Calculated properties

hybrid DFT (HSE06) gives L10 VIr a N(E) within ~0.2 eV of EF of 0.758 states/eV per atom and a mean Fermi velocity ⟨vF⟩ of 5.911 10⁵ m/s.
DFT (LDA) gives Zr₄MgSn (space group I422, no. 97) a N(E) within ~0.2 eV of EF of 1.071 states/eV per atom.
r²SCAN+D3(BJ)-ATM gives HfBC (space group P63/mmc) a N(E) within ~0.2 eV of EF of 0.362 states/eV per atom, an orientationally averaged unscreened plasma frequency of 7.533 eV, an unscreened plasma energy in the basal plane of 7.341 eV, an ωp ∥ c of 7.902 eV, an orientationally averaged ρλ figure of merit of 6.826 10⁻¹⁶ Ω m² and a ρλ perpendicular to the c-axis of 7.122 10⁻¹⁶ Ω m².
DFT (LDA) predicts that MoMn₂Al (space group Fm-3m, no. 225) has a N(E) within ~0.2 eV of EF of 0.900 states/eV per atom, a mean Fermi velocity ⟨vF⟩ of 2.108 10⁵ m/s, an electron spin polarization in an energy window around EF of -77.34 % and a maximum spin magnetic moment on a single atom of 0.685 μ_B.
TM predicts that RuB (space group P-6m2) has a N(E) within ~0.2 eV of EF of 0.267 states/eV per atom and a mean Fermi velocity ⟨vF⟩ of 6.738 10⁵ m/s.
hybrid DFT (HSE06) gives LaTaAs₂ (space group R-3m, no. 166) (on the lattice of LaHfAs2) a N(E) within ~0.2 eV of EF of 0.340 states/eV per atom and a mean Fermi velocity ⟨vF⟩ of 4.593 10⁵ m/s.
DFT (r2SCAN) predicts that Cr₄Pd (space group Fmmm, no. 69) (on the lattice of V4Pd) has a N(E) within ~0.2 eV of EF of 1.078 states/eV per atom.
rev-vdW-DF2 predicts that Zr₄CN₂ (space group I-4m2, no. 119) (on the lattice of Nb4CN2) has a N(E) within ~0.2 eV of EF of 0.624 states/eV per atom.
SOGGA11 gives LaAgGa₆ (space group P4/mmm, no. 123) a N(E) within ~0.2 eV of EF of 0.259 states/eV per atom.
optB88-vdW gives In₄AlAs₃Sb₂ (space group R3m, no. 160) a N(E) within ~0.2 eV of EF of 0.039 states/eV per atom.
SCAN gives Ru2GaP (space group P4/mmm) (on the lattice of Ru2AlP) a N(E) within ~0.2 eV of EF of 0.175 states/eV per atom and a mean Fermi velocity ⟨vF⟩ of 8.660 10⁵ m/s.
PBEsol+SOC gives PtNi₂Zn (space group I-4m2, no. 119) a N(E) within ~0.2 eV of EF of 1.155 states/eV per atom, a maximum spin magnetic moment on a single atom of 0.509 μ_B and a largest magnitude of the atomic orbital moment μL of 0.066 μ_B.
hybrid DFT (HSE06) predicts that Mo₂O₂IBr₃ (space group P1, no. 1) (remark: doubtful) has a N(E) within ~0.2 eV of EF of 0.192 states/eV per atom and a maximum spin magnetic moment on a single atom of 0.888 μ_B.
SOGGA predicts that RuCo₂Ga (space group Fm-3m, no. 225) (on the lattice of FeCo2Ga) has a N(E) within ~0.2 eV of EF of 0.924 states/eV per atom, a mean Fermi velocity ⟨vF⟩ of 2.506 10⁵ m/s, an electron spin polarization in an energy window around EF of -32.70 % and a maximum spin magnetic moment on a single atom of 1.358 μ_B.
DFT-PBEsol gives TaV2W3 (space group Amm2) a N(E) within ~0.2 eV of EF of 0.815 states/eV per atom, a GH of 80.95 GPa, a Young's modulus (Voigt–Reuss–Hill average) of 219.7 GPa, an orientationally averaged unscreened plasma frequency of 6.729 eV, an orientationally averaged ρλ figure of merit of 6.799 10⁻¹⁶ Ω m² and a νH of 0.357.
r²SCAN+SOC predicts that WVN (space group P3m1) has a N(E) within ~0.2 eV of EF of 0.737 states/eV per atom and a mean Fermi velocity ⟨vF⟩ of 4.889 10⁵ m/s.
LDA+SOC predicts that MnAlTe (space group F-43m, no. 216) (on the lattice of MnRhTe) has a N(E) within ~0.2 eV of EF of 1.060 states/eV per atom, a maximum spin magnetic moment on a single atom of 2.773 μ_B and a largest magnitude of the atomic orbital moment μL of 0.047 μ_B.
hybrid DFT (HSE06) gives Pt₈Sn (space group I4/mmm, no. 139) a N(E) within ~0.2 eV of EF of 0.757 states/eV per atom.
optPBE-vdW predicts that Ti2HfSn (space group Cmcm) has a N(E) within ~0.2 eV of EF of 0.756 states/eV per atom.
hybrid DFT (HSE06) predicts that D03 Cu₃Al (+1% uniaxial strain along [001]) has a N(E) within ~0.2 eV of EF of 0.221 states/eV per atom and a mean Fermi velocity ⟨vF⟩ of 14.37 10⁵ m/s.
hybrid DFT (HSE06) gives molybdenum monophosphide (space group I4₁md, no. 109) a N(E) within ~0.2 eV of EF of 0.432 states/eV per atom and a mean Fermi velocity ⟨vF⟩ of 5.276 10⁵ m/s.
DFT (LDA) gives AuCu (space group I4₁/amd, no. 141) a N(E) within ~0.2 eV of EF of 0.290 states/eV per atom and a mean Fermi velocity ⟨vF⟩ of 10.44 10⁵ m/s.
r²SCAN-L gives HfNb₂C₂ (space group R-3m, no. 166) a N(E) within ~0.2 eV of EF of 0.268 states/eV per atom.
DFT-PBEsol gives YNi3Au2 (space group P6/mmm) a N(E) within ~0.2 eV of EF of 0.904 states/eV per atom, a GH of 67.40 GPa, a Young's modulus (Voigt–Reuss–Hill average) of 177.2 GPa, a c11 of 245.2 GPa, a c12 of 116.0 GPa and a c13 of 101.0 GPa.